DFT results

- Zr4AlInN2 in P-6m2: PET-OMAD-S (machine-learned potential) Voigt–Reuss–Hill shear modulus 80.12 GPa, polycrystalline Young's modulus (Hill) 199.6 GPa, elastic constant C11 233.1 GPa, elastic constant C12 78.09 GPa, elastic constant C13 81.46 GPa, elastic constant C33 230.3 GPa